Simulation summary

Hf2GeS4Se2 (space group Cm), -1.5% uniaxial strain along [010], other dimensions held; B3LYP; calculated band gap: 1.28 eV
CoAuBi3 (space group P21/m), -1% biaxial strain in the (001) plane; rev-vdW-DF2; calculated band gap: 0.00 eV
Ag4CaP2 (space group Cmmm), at 5 GPa; DFT (r2SCAN); calculated band gap: 0.00 eV
CrTi5 (space group P4/mmm); DFT (r2SCAN); calculated band gap: 0.00 eV
τ-MnAl (space group P4/mmm), -0.8% biaxial strain in the (110) plane; r2SCAN+SOC; calculated band gap: 0.00 eV
PdCo2FeN (space group P4/mmm), +1.12% shear strain between [110] and [001]; hybrid DFT (HSE06); calculated band gap: 0.00 eV
2H-AlCuO2 (space group P63/mmc), +1.6% biaxial strain in the (10-10) plane; optB88-vdW; calculated band gap: 1.75 eV
NiPt (space group R-3m), on the lattice of CuNi; HISS; calculated band gap: 0.00 eV [expt.: unstrained Pt0.5Ni0.5 (alloy, disordered fcc, Fm-3m): band gap = 0 eV (a metal, no gap)]